Calculated properties

Hf(OMe)4 adsorbed on Ru(0001), with a full layer of H in fcc hollows, coverage 0.99 per nm², intact by r²SCAN+rVV10 => sum of the net atomic Bader charges over the adsorbate -0.01 e, Φ(with adsorbate) − Φ(without adsorbate) -0.90 eV
B2 adsorbed on Mo(321) by rev-vdW-DF2 => Bader net charge Q_ads -1.22 e, work-function difference between the surface with and without the adsorbate, one adsorbate per 1.11 nm² 0.15 eV, highest harmonic vibrational frequency of the adsorbate 678 cm^-1